First-principles data

Compound, Symmetry, Case, Method, Remark, Result
the gas-phase reaction ScCp2I → ScCp2 + I, -, -, CCSD(T)//PBE0-D3(BJ), not checked against measurements, bond dissociation enthalpy at 298 K 364.7 kJ/mol
pristine CoSi2(111) terminated by a complete Si–Co–Si triple layer, -, "O atom (bonded to C, and to Si of the surface; accepting an H bond from O) of intact adsorbed acetylacetone (enol), adsorbed at a surface density of 0.91 × 10¹⁴ per cm²", PBEsol ΔSCF on r²SCAN+rVV10 geometries, "its lab check passed, but had no case like this", "core-level O 1s binding energy (from the Fermi level, calibrated to one measured line) 531.40 eV"
hydrogen interstitial (H_i) in a-In-Ga-Zn-O with In:Ga:Zn = 1:1:2, -, "charge state q = +1, hydroxyl with r(O–Zn) = 2.05, 2.06 Å, r(O–In) = 2.37 Å and r(H···O) = 2.81 Å to the next O", DFT (r2SCAN), a learned potential made the glass; this method's wavenumbers just missed their lab check, harmonic O-H stretch wavenumber 3750 cm-1; O-H bond length 0.966 Å; Bader charge of H 0.57 e
"Si(100)-(2×1), with one F on each dimer atom", -, "etch step (*Si)SnF3 + F2(g) → *SiF + SnF4(g) (F2 breaking the last Sn-Si back bond; once the site has reacted with 2 F2; Sn in place of the reacting Si atom), 1.18 nm² cell", rev-vdW-DF2//r²SCAN+rVV10, not checked against measurements; may include the relief of strain in an etched pit, reaction energy (from the separated reactants to the separated products) -5.29 eV
GaAs, -, "Ga vacancy, charge state -3", DFT (r2SCAN), such values missed their lab check; one k-point can split like atoms by about 0.3 eV, initial-state As 3d binding-energy shift from the perfect crystal (mean over 4 atoms 2.2 Å from the defect's centre) -1.31 eV
theta-CuAl2, I4/mcm, r2SCAN structure, r²SCAN + Boltzmann transport with a constant mean free path, not checked against measurements, "transverse orbital magnetoresistance Δρ/ρ (averaged over three axes, with field times mean free path at 100 T nm) 2.3 %; transverse orbital magnetoresistance Δρ/ρ (averaged over three axes, with field times mean free path at 1000 T nm) 53 %; longitudinal orbital magnetoresistance Δρ/ρ (averaged over three axes, with field times mean free path at 100 T nm) 1.8 %; longitudinal orbital magnetoresistance Δρ/ρ (averaged over three axes, with field times mean free path at 1000 T nm) 31 %"
diamond (C), -, "substitutional Mo impurity, net magnetization 1 μB (q = +1), 2 μB (q = 0)", DFT (r2SCAN), such values missed their lab check, emission width at 0 K (electron capture at charge +1) 0.26 eV; emission width at 0 K (hole capture at charge 0) 0.14 eV
α-cristobalite SiO2(101) slab bearing 4.9 single silanols (≡Si-OH) per square nanometer of surface, -, "band of the bend of CH bonded to two C and Ru (mixed with the Si-O stretch of OH bonded to Ru and Si; the 5th highest in wavenumber of 5 such; 7 modes per cell) at the reacting site after the step O-H* + RuCp2 → O-Ru(C5H5)* + CpH, computational cell 1.6 nm² in area", DFT-PBEsol, such values missed their lab check in r2SCAN+rVV10; the product may have lower forms, harmonic wavenumber (intensity-weighted mean) 829 cm-1
amorphous carbon-doped silicon oxide (SiCOH) with a methyl/Si molar ratio of unity (represented by Si22C22O33H66), -, "reaction Si-O + H2 → Si-H + H-O of one molecule with one Si-O bond, r(Si–O) = 1.63 Å, θ(Si–O–Si) = 135°, one bond selected for low E_product, attacked Si CN = 3 (O) + 1 (C), leaving O CN = 2 (Si)", r²SCAN+rVV10, this method missed its lab check on reaction energies; the glass is a bond-switching model, "free energy of reaction (each gas at 1 bar, 25 °C) 1.35 eV; free energy of reaction (each gas at 1 bar, 400 °C) 1.82 eV; free energy of reaction (each gas at 1 bar, 900 °C) 2.45 eV"
the reaction CH2C(O)CHCO* + O* → CHC(O)CHCO* + OH* on Ru(10-11), -, -, rev-vdW-DF2, not checked against measurements, reaction energy (each species adsorbed separately) 0.73 eV
ZnF2(110) with one added ZnF2 unit, -, "reaction ZnCl* + F* + SiCl4(g) → ZnCl2* + SiFCl3(g) at the added Zn atom (originally bonded to 5 F), 1.65 nm² cell", HSE06-D3(BJ)//r²SCAN+rVV10, not checked against measurements, reaction energy of the ligand's uptake -0.88 eV
"O adatom on fcc Ir(100), one per surface cell", -, periodic surface cell of 118 Å², DFT (r2SCAN), -, mean Ir-O bond length between added atoms and the substrate 1.91 Å
a-HfO2 on a-In3GaZn2O8, -, In atom (bonded to 4 O at 2.04 to 2.12 Å; 6.2 Å into the amorphous In3GaZn2O8 from the interface) in a stack, PBEsol ΔSCF on HSE06 geometries, atoms' shifts narrowly missed their lab check; one small model of the interface, core-level In 3d binding-energy shift (relative to the mean line inside the amorphous In3GaZn2O8) -0.08 eV; initial-state part of the In 3d shift (relative to the mean line inside the amorphous In3GaZn2O8) -0.09 eV; final-state (screening) part of the In 3d shift (relative to the mean line inside the amorphous In3GaZn2O8) 0.01 eV
gas-phase reaction Zr(NEtMe)(OMe)3 → ZrH(OMe)3 + MeN=CHMe, -, -, transition-state theory on ωB97M-V//PBE0-D3(BJ), not checked against measurements; the saddle lies below the separated products, log10 of the high-pressure rate constant in s⁻¹ (200 °C) -4.6; log10 of the high-pressure rate constant in s⁻¹ (300 °C) -1.5; log10 of the high-pressure rate constant in s⁻¹ (400 °C) 0.7
"wurtzite AlN with In on 25% of the cation sites, with the dopants filling whole columns along c", -, "stress-free, Al36In12N48 cell, lowest unconstrained path found for polarization reversal in 48 formula units", HSE06 on r²SCAN+rVV10 geometries, -, theoretical band gap (at the transition state) 3.44 eV
AlN(000-1) with adsorbed H, -, "reaction Ga(C2H5)3(g) + H* → Ga(C2H5)2* + C2H6(g) (exchange with a surface group; the molecule's C atom bonds to the surface group's H atom, and the rest of the molecule stays on the surface) at a surface N atom, 75% H coverage of the top-layer atoms, lateral cell area 1.00 nm²", ωB97M-V//r²SCAN+rVV10, not checked against measurements, activation barrier (from the adsorbed state) 1.42 eV; transition-state energy (relative to the separated reactants) -0.49 eV; reverse barrier (from the adsorbed products) 1.05 eV
low-density non-crystalline InGaZnO4 (mass density 5.24 g/cm³), -, "Ga atom (bonded to 4 O; 3.62 Å from the defect) at an O vacancy holding one H (charge -1; as H on metal; the missing O was bonded to 2 In, 1 Ga and 1 Zn; nearest metals Zn at 1.8 Å, Ga at 1.9 Å, In at 2.0 Å, In at 2.6 Å and In at 3.8 Å)", DFT (r2SCAN), "not checked against measurements; a learned potential made the glass; it may ionize in a larger cell; metals trap two of the electrons, and in HSE06 such forms are almost never as stable as charge +1; without the cell's charged background, about 0.2 eV higher per unit of positive charge; with the core hole its sign may differ", initial-state Ga 1s binding-energy shift (relative to its element's mean in the defect-free film) 0.17 eV; initial-state Ga 1s binding-energy shift (relative to the same atom without the defect) -0.04 eV
a free-standing (101) film of 6 cation layers cut from tetragonal (P42/nmc) HfO2, -, "indexed on a 3.6 × 3.6 × 5.2 Å cell, bare, doped with 1 Ti for Hf per 45 Å² cell, dopants in the second cation layer", one-shot HSE06 on r²SCAN+rVV10 orbitals and geometries, the same calculation in r2SCAN+rVV10 missed its lab check; the doped film is only metastable, segregation energy from the film's middle (negative if favorable) -0.133 eV per Ti
H-atom loss on electron ionization of gaseous HONO (products: NO2⁺ + H + 2 e⁻), -, parent molecule: nitrous acid, r²SCAN-D4//ωB97X-D3(BJ), -, thermochemical threshold energy at 0 K 12.61 eV
adsorbed molybdenum cluster of 6 atoms on single-layer MoSe2, -, before reaction with the surface, HSE06+D3(BJ)//r²SCAN+rVV10, the same calculation in r2SCAN+rVV10 missed its lab check; rests on an intact structure that is metastable against reacting with the surface, energy of the heaped or upright form less the flat-lying form -1.33 eV
reaction Hf(N(CH3)2)N* → Hf(N(CH3)2)* + N* on Hf/N-terminated HfN(100), -, -, optB88-vdW//rev-vdW-DF2, the same calculation in rev-vdW-DF2 missed its lab check; the program warned about an electronic state; the saddle has no imaginary mode on a rigid slab; the top lies below the separated reactants or products, activation barrier from the adsorbed reactant 2.60 eV
clean TiN(100) surface, -, "(1-ethyl-1,4-cyclohexadiene)(ethylbenzene)ruthenium adsorbed on a full inhibitor layer of butylphosphonic acid (bound by BuPO3H2 → PC4H10O3* + ½ H2; 5.6 per nm²), 1.78 nm² of surface per supercell", optB88-vdW//r²SCAN+rVV10, not checked against measurements; its electronic state is in doubt, molecular adsorption energy (negative if bound) -0.70 eV
pristine α-MoO3(010), -, "ligand transfer O* + BBr3 → O-BBr2* + Br*, which hands Br to a top Mo atom (originally bonded to 6 O), periodic surface cell, 1.29 nm² in area", RPBE//r²SCAN+rVV10, not checked against measurements; its electronic state is in doubt; the slab may be too thin, adsorption energy before reaction (negative if bound) 0.75 eV
amorphous In-Ga-Zn oxide (In:Ga:Zn = 3:2:1), -, "Ga atom (bonded to 5 O; to 4 O without the defect; 2.62 Å from the defect) at interstitial H (charge -1; as a hydroxyl; nearest metals Zn at 2.6 Å, Ga at 2.6 Å, In at 2.8 Å, Ga at 2.9 Å and Zn at 3.3 Å)", DFT (r2SCAN), "such values missed their lab check; a learned potential made the glass; metals trap two of the electrons, and in HSE06 such forms are almost never as stable as charge +1; includes a lasting rearrangement of the glass", quadrupole coupling C_Q of ⁷¹Ga 9.9 MHz; field-gradient asymmetry η 0.55
the aqueous cleavage of the Ge-Si bond of Ge(SiH3)2(OH)-SiH3 (a cluster model of SiGe) by HF2⁻, -, "3 further explicit waters, etchant at 1 mol/L, direct path with no adduct", ωB97M-V/SMD//B3LYP-D4, this method missed its lab check, Gibbs energy of the reactant complex relative to the separated reactants (25 °C) 20.2 kJ/mol; Gibbs energy of the product complex relative to the separated reactants (25 °C) -9.3 kJ/mol
Sc(cyclo[CCHCHCHCH])CpCl adsorbed on Al/Sc-terminated Al3Sc(111), -, -, rev-vdW-DF2, -, net Bader charge on the adsorbate -1.17 e; work function change on adsorption (one adsorbate per 2.03 nm²) -0.30 eV; highest harmonic wavenumber of the adsorbate 3146 cm-1
Rh, Fm-3m, "free-standing 0.76 nm thick (100) film, 4 monolayers, 300 K, transport along [001]", PBEsol on rescaled r²SCAN geometries, not checked against measurements; functionals differ widely on its moments, ballistic conductance per width 24.7 G₀/nm; ballistic conductance per cross-sectional area 2.53 ×10¹⁵ S/m²; ratio to the bulk's ballistic conductance per area 1.06; ratio to the bulk's conductivity (at the same constant relaxation time) 0.689
"In-Ga-Zn oxide (amorphous, 1:2:1 metal atomic ratio)", -, "O atom (neighbours Ga at 2.00 Å (which has 5 O), Zn at 2.10 Å (5 O), In at 2.11 Å (5 O), In at 2.12 Å (5 O)), melt-quench model no. 2, without defects, 1 eV smearing, energy calibration from the experimental ZnO peak position", r²SCAN with a full core hole, not checked against measurements; a learned potential made the glass, peak cross-section of the O K-edge absorption (1st of 4 peaks) 0.77 Mb; peak cross-section of the O K-edge absorption (2nd of 4 peaks) 0.87 Mb; peak cross-section of the O K-edge absorption (3rd of 4 peaks) 0.69 Mb; peak cross-section of the O K-edge absorption (4th of 4 peaks) 0.45 Mb
the gas-phase oxygen transfer RhCl(PF3) + N2O → RhOCl(PF3) + N2, -, -, PW6B95-D3(BJ)//ωB97X-D3(BJ), the same calculation in ωB97M-V missed its lab check on transition metals' reaction enthalpies, reaction enthalpy at 298 K -141.9 kJ/mol
In-Zn-O in the amorphous phase (In:Zn at. ratio 1:1), -, "O atom (neighbours Zn at 1.97 Å (which has 4 O), In at 2.10 Å (5 O), In at 2.14 Å (5 O), In at 2.62 Å (5 O); 2.54 Å from the defect) at an O vacancy holding two H (charge 0; as two H on metals; the missing O was bonded to 3 In and 1 Zn; nearest metals Zn at 1.9 Å, In at 2.1 Å, In at 2.2 Å, In at 2.7 Å and Zn at 3.2 Å)", LAK ΔSCF on r²SCAN geometries, not checked against measurements; a learned potential made the glass, core-level O 1s binding-energy shift (relative to its element's mean in the defect-free film) -0.15 eV
Cu, Fm-3m, "Ar migration by the interstitial mechanism, at rest Ar takes a site of Cu and pushes that atom out, at the highest saddle for diffusion in three dimensions, Ar next to 7 Cu", DFT (r2SCAN), -, vibrational energy ħω of Ar in the fixed host (lower of two modes across the path) 37 meV; vibrational energy ħω of Ar in the fixed host (higher of two modes across the path) 37 meV
β-Si3N4, P63/m, "vacancy of Si, net spin 2 μB at charge 0 and 1 μB at charge -1", DD-r²SCAN, such values missed their lab check, vertical emission energy if radiative (electron capture at charge 0) 4.19 eV; vertical photoionization energy (electron release from charge -1) 6.02 eV; vertical emission energy if radiative (hole capture at charge -1) 0.93 eV; vertical photoionization energy (hole release from charge 0) 2.76 eV